Calculated properties

Si2CGe [I-42d], (110) surface, 7.0 Å film
functional: LAK
theoretical energy gap: 0.00 eV

Ta₂NbGe₄Si₂ [C222, no. 21], (001) face, 6.7 Å film
functional: DFT (PBEsol)
DOS within ~0.2 eV of E_F: 1.000 states/eV per atom

silver aluminum telluride (AgAlTe₂) [P3m1, no. 156], (112̄0) face, 8.8 Å film
functional: DFT (PBEsol)
E_surf: 0.11 J m⁻²

hafnium titanate (HfTiO₄) [Pmn2₁, no. 31], (100) face, 3.9 Å film
functional: vdW-DF-cx
theoretical energy gap: 4.27 eV
observed: HfTiO4 (orthorhombic, Pbcn): optical gap = 3.42 eV (film, annealed, indirect allowed transition, XPS Hf:Ti 0.38:0.62, optical absorption)

Zn₂SiGeN₄ [Pc, no. 7]
functional: DFT (PBEsol)
atomic volume: 10.8 Å^3/atom

Ta2VC3 [Immm]
functional: MACE-MPA-0 (machine-learned potential)
ΔE_f: -0.57 eV/atom

BaMnAu₂ [P4/mmm, no. 123], (110) face, 9.7 Å film
functional: DFT (PBEsol)
E_surf: 0.47 J m⁻²

cubic boron arsenide [F4̄3m, no. 216], (110) face, 13.5 Å film
functional: DFT (PBEsol)
ionization potential: 5.11 eV

Ge4H, sheet
functional: hybrid DFT (HSE06)
conduction band minimum below the vacuum level: 3.94 eV

Ge₅Si [P3m1, no. 156], P_Si, 1 in 4
functional: DFT (r2SCAN)
remark: doubtful: it includes the strain energy of another functional's geometry
substitution energy E_sub: 0.55 eV

SiC₄ [R3m, no. 160], neutral V_C (site 7 of 8), 40-atom cell
functional: DFT (PBE)
theoretical largest gap near E_F: 0.285 eV
theoretical electronic gap between occupied and empty levels: 0.000 eV

tungsten (W) [Im3̄m, no. 229]
functional: LDA (VWN)
DOS within ~0.4 eV of E_F: 0.504 states/eV per atom

Sn2GeSeTe2 [P3m1]
functional: GLLB-SC
hole conductivity effective mass (directional harmonic mean): 0.284 m0

Pb₄Se₃S [Pm3̄m, no. 221]
functional: DFT (r2SCAN)
B_0: 53 GPa

Al₂NP [P3m1, no. 156], (112̄0) face, 6.9 Å film
functional: DFT-LDA
ionization potential: 5.29 eV

GeSiO₄ [Pc, no. 7], (010) face, 14.1 Å film
functional: DFT (PBEsol)
E_surf: 1.53 J m⁻²

alpha-TiAu, Zr_Ti, 1 in 16
functional: DFT (r2SCAN)
remark: doubtful: it includes the strain energy of another functional's geometry
substitution energy E_sub: -0.05 eV

BiSbSe₂Te [R3m, no. 160], neutral Te_Bi, 35-atom cell, from the pure elements
functional: revTPSS
remark: doubtful: it includes the strain energy of another functional's geometry
E_form: 1.65 eV

rocksalt cadmium oxide
functional: DFT (r2SCAN)
polycrystalline longitudinal sound velocity: 5.188 km s⁻¹
transverse sound velocity v_t of the polycrystalline aggregate: 2.552 km s⁻¹
Debye characteristic temperature from elastic data: 362.5 K
observed: Debye temperature = 255 K (NaCl type, 298 K, diffraction, X-ray Debye-Waller factors)

VSnSe4 [C2/m], sheet, 1 layer
functional: PBE+D3(BJ)
remark: doubtful
spin polarization ratio near the Fermi energy: 65.29 %

Sb₂Se₂Te [R3m, no. 160], Bi_Te, under +3% of biaxial strain in the (0001) plane, 1 in 7
functional: PBE+D3(BJ)
theoretical electronic gap between occupied and empty levels: 0.000 eV

PbBi₂TiO₆ [R3, no. 146]
functional: DFT (PBEsol)
lattice parameter a: 5.876 Å
c lattice constant: 14.94 Å

CdIn₂SeS₃ [P1, no. 1]
functional: DFT (PBEsol)
CBM effective mass: 0.15 m0

FeNiI₂Br₂, ultrathin sheet
functional: DFT (PBEsol)
remark: doubtful: the cell and its end members may not have kept one structure
mixing enthalpy ΔH_mix with respect to NiIBr and FeIBr in the same 2D structure: 6.067 meV atom⁻¹